First-principles data

Ca2 Ra3 Se3 Sr1 Te3 (#8) by N12 (remark: doubtful: it includes the strain energy of another functional's geometry) -> mixing enthalpy with respect to R3m RaSrSeTe and R3m RaCaSeTe 3.644 meV/atom